DFT results

A neutral Ta vacancy (site 1 of 5) in TaC [P3m1] (30-atom cell, C-rich) was studied in DFT (PBE), where its formation energy equals 3.8 eV.

The point defect Hf_Ge^{0} (site 2 of 2) in HfSnGe2O8 [Cmm2] (24-atom supercell, referenced to the pure elements) was studied in MACE-MPA-0 (machine-learned potential), where its formation energy equals -5.6 eV.

Within DFT (PBE), the point defect C_Si^{0} (site 1 of 4) in SnSi4C5 [Cm] (30-atom supercell, referenced to the pure elements) (remark: doubtful: it includes the strain energy of another functional's geometry) is found to have a formation energy of 3.3 eV.

A neutral P vacancy in Ga2InP2As [Cm] (30-atom cell, from the pure elements) was studied in DFT (PBEsol), where its formation energy equals 3.0 eV.